Simulation summary

Formula, Symmetry, Case, Method, Result
Y3RuAl3Sn2, P31m, "neutral Sn vacancy, 27-atom cell", rMS-RPBEl, D(E) averaged from about 0.4 eV below to about 0.4 eV above EF 0.405 states/eV per atom
BaPb7Si4O16, Pm, -, r2SCAN meta-GGA, conduction-band effective mass 0.73 mₑ